Measurements on the (110) surface of Ir (Fm-3m) find a work function of 5.42 eV (fcc, single crystal, (110) face, field emission retarding potential).
Q: What does DFT (PBE) give for the (110) surface plane of fcc iridium in Fm3̄m (film 5.5 angstroms in thickness)?
A: The vacuum work function is 5.02 eV.

Task: estimate the DFT (PBEsol) result for the (100) surface plane of V₂Nb₂CN₃ in Imm2 (film 7.2 angstroms in thickness).
Answer: vacuum work function 4.11 eV

Task: estimate the DFT (PBEsol) result for the (010) surface of HfTiSi2 in P21/m (5.5 Å film).
Answer: vacuum work function 4.01 eV

In the lab, La (α, hexagonal, P63/mmc) shows a work function of 3.5 eV.
Task: estimate the r2SCAN meta-GGA result for the (101̄0) surface plane of hexagonal close-packed lanthanum (film 12.7 angstroms in thickness).
Answer: vacuum work function 3.03 eV

Q: What does HSE06 hybrid DFT give for a (112̄0) surface slab of As (arsenic) (thickness ~10 Å, P replacing the outermost As atoms) (remark: doubtful)?
A: The vacuum work function is 5.09 eV.

Task: estimate the DFT (PBE) result for a (110) surface slab of AuMg (thickness ~9 Å, Cd replacing the outermost Mg atoms).
Answer: vacuum work function 4.46 eV

Task: estimate the DFT (PBE) result for the (110) surface of Li2PdAl in F-43m (6.5 Å film).
Answer: vacuum work function 3.63 eV

Q: What does rSCAN give for the (001) surface plane of ZnLi in Fd3̄m (film 5.9 angstroms in thickness)?
A: The vacuum work function is 3.36 eV.